{"compound": "monazite-type YPO₄", "method": "DFT (r2SCAN)", "crystallographic density Dx [g/cm^3]": 4.49, "decomposition energy ΔEd (compound minus competing phases) [meV per atom]": 37, "atomisation energy per atom [eV atom⁻¹]": 6.39, "experimental value": "YPO4 (xenotime, I41/amd): density = 4.307 g/cm³ (298 K)"}
{"compound": "ZnTi8Sn7F48", "space_group": "Fm-3m", "method": "PBE0", "magnetic moment per atom [Bohr magnetons per atom]": 0.00}
{"compound": "tetragonal AgIn₂AlAs₂Te₂", "space_group": "P4̄m2, no. 115", "method": "G0W0 with spin-orbit coupling", "calculated electronic band gap [eV]": 0.75}
{"compound": "hexagonal Ta₃GaC₂(0001) surface", "space_group": "P6₃/mmc, no. 194", "method": "the study of adsorption in HSE06 (starting from r2SCAN's structures)", "adsorption energy E_ads of H at the HSE06 level [eV]": -1.51, "adsorption energy E_ads of N at the HSE06 level [eV]": -2.22, "difference in adsorption energies (H minus N) at the HSE06 level [eV]": 0.706}